* Ba1 Sb1 Tl2 (P4mm): r²SCAN+rVV10 n(Ba 5p) per atom summed over filled states 6.0, barycentre of the filled part of the Ba 5p band referenced to the Fermi energy -14.21 eV, n(Tl 6s) per atom summed over filled states 1.6, barycentre of the filled part of the Tl 6s band referenced to the Fermi energy -6.14 eV, n(Tl 6p) per atom summed over filled states 1.7, n(Sb 5s) per atom summed over filled states 1.7
* Ga4 Ge2 Sr3 (C2/m): r2SCAN n(Ge 4p) per atom summed over filled states 3.3, barycentre of the filled part of the Ge 4p band referenced to the Fermi energy -2.85 eV
* low-temperature 4H-SrMnO3: r²SCAN+U n(Mn 3d) per atom summed over filled states 4.8, barycentre of the filled part of the Mn 3d band referenced to the valence band edge E_v -3.84 eV, n(O 2p) per atom summed over filled states 5.1, barycentre of the filled part of the O 2p band referenced to the valence band edge E_v -2.38 eV
* K1 Pd2 Te3 (R-3m): r²SCAN+rVV10 n(K 3p) per atom summed over filled states 6.0, barycentre of the filled part of the K 3p band referenced to the valence band edge E_v -14.48 eV, n(Pd 4d) per atom summed over filled states 9.2, barycentre of the filled part of the Pd 4d band referenced to the valence band edge E_v -3.09 eV, n(Te 5s) per atom summed over filled states 1.8, barycentre of the filled part of the Te 5s band referenced to the valence band edge E_v -11.28 eV
* wurtzite SiC: r2SCAN n(Si 3p) per atom summed over filled states 2.0, n(C 2p) per atom summed over filled states 3.9, barycentre of the filled part of the C 2p band referenced to the valence band edge E_v -3.76 eV
* Ac1 Ga1 O1 S2 (Pbcm): r2SCAN n(Ac 5f) per atom summed over filled states 0.5, barycentre of the filled part of the Ac 5f band referenced to the valence band edge E_v -3.21 eV, n(O 2p) per atom summed over filled states 4.8, barycentre of the filled part of the O 2p band referenced to the valence band edge E_v -3.94 eV, n(S 3p) per atom summed over filled states 4.6, barycentre of the filled part of the S 3p band referenced to the valence band edge E_v -2.01 eV
* Cl3 I1 Pt1 (C2/m): r²SCAN+rVV10 n(Pt 5d) per atom summed over filled states 8.2, barycentre of the filled part of the Pt 5d band referenced to the valence band edge E_v -3.97 eV, n(I 5p) per atom summed over filled states 4.7, barycentre of the filled part of the I 5p band referenced to the valence band edge E_v -2.82 eV, n(Cl 3p) per atom summed over filled states 5.4, barycentre of the filled part of the Cl 3p band referenced to the valence band edge E_v -2.50 eV
* Si2 Tc2 Th1 (I4/mmm): r2SCAN n(Si 3p) per atom summed over filled states 2.7, barycentre of the filled part of the Si 3p band referenced to the Fermi energy -3.28 eV
* In4 Mg1 Ni2 (R-3m): r2SCAN n(Ni 3d) per atom summed over filled states 9.0, barycentre of the filled part of the Ni 3d band referenced to the Fermi energy -1.72 eV, n(In 5s) per atom summed over filled states 1.2, barycentre of the filled part of the In 5s band referenced to the Fermi energy -5.53 eV, n(In 5p) per atom summed over filled states 2.2, barycentre of the filled part of the In 5p band referenced to the Fermi energy -3.02 eV
* Ti1 V1 W14 (Cmmm): r2SCAN n(Ti 3d) per atom summed over filled states 2.9, barycentre of the filled part of the Ti 3d band referenced to the Fermi energy -1.79 eV, n(V 3d) per atom summed over filled states 3.9, barycentre of the filled part of the V 3d band referenced to the Fermi energy -1.78 eV, n(W 5d) per atom summed over filled states 4.9, barycentre of the filled part of the W 5d band referenced to the Fermi energy -2.91 eV
* H12 Sb1 Tl7 (Pm): r2SCAN n(Sb 5p) per atom summed over filled states 3.3, barycentre of the filled part of the Sb 5p band referenced to the Fermi energy -2.22 eV, n(H 1s) per atom summed over filled states 1.0, barycentre of the filled part of the H 1s band referenced to the Fermi energy -7.13 eV
* F6 Mg1 Re1 (R-3): r2SCAN n(Re 5d) per atom summed over filled states 4.3, barycentre of the filled part of the Re 5d band referenced to the valence band edge E_v -3.45 eV, n(F 2p) per atom summed over filled states 5.6, barycentre of the filled part of the F 2p band referenced to the valence band edge E_v -5.30 eV
* In2 Mg1 Pt3 (P2/m): r2SCAN n(Pt 5d) per atom summed over filled states 9.2, barycentre of the filled part of the Pt 5d band referenced to the Fermi energy -3.48 eV, n(In 5s) per atom summed over filled states 1.1, barycentre of the filled part of the In 5s band referenced to the Fermi energy -7.06 eV, n(In 5p) per atom summed over filled states 2.3, barycentre of the filled part of the In 5p band referenced to the Fermi energy -4.52 eV
* Br6 Cs3 Sb1 (P4_2/m): r²SCAN+rVV10 n(Cs 5p) per atom summed over filled states 6.0, barycentre of the filled part of the Cs 5p band referenced to the valence band edge E_v -7.30 eV, n(Sb 5s) per atom summed over filled states 2.0, barycentre of the filled part of the Sb 5s band referenced to the valence band edge E_v -7.39 eV, n(Sb 5p) per atom summed over filled states 2.1, n(Br 4p) per atom summed over filled states 5.6
* Ga5 In4 Sn1 (P4/nmm): r2SCAN n(Ga 4p) per atom summed over filled states 2.0, barycentre of the filled part of the Ga 4p band referenced to the Fermi energy -3.86 eV, n(Sn 5s) per atom summed over filled states 1.7, barycentre of the filled part of the Sn 5s band referenced to the Fermi energy -6.28 eV, n(Sn 5p) per atom summed over filled states 1.9, barycentre of the filled part of the Sn 5p band referenced to the Fermi energy -2.75 eV
* La1 S2 Sc1 (R-3m): r2SCAN n(La 5d) per atom summed over filled states 2.2, n(La 4f) per atom summed over filled states 0.2, barycentre of the filled part of the La 4f band referenced to the Fermi energy -2.50 eV, n(Sc 3d) per atom summed over filled states 1.8, barycentre of the filled part of the Sc 3d band referenced to the Fermi energy -3.58 eV, n(S 3p) per atom summed over filled states 4.6